DFT results

Formula; Case; Functional; Remark; Quadrupole coupling C_Q of ¹⁷O [MHz]
low-density a-InGaZnO4 model with ρ = 5.53 g·cm⁻³; O atom (bonded to 2 In and 1 Ga at 1.83 to 2.13 Å) (the higher in coupling of 2 such), defect-free, melt-quenched sample 6; LAK on r2SCAN geometries; "such values missed their lab check; a learned potential made the glass"; 4.56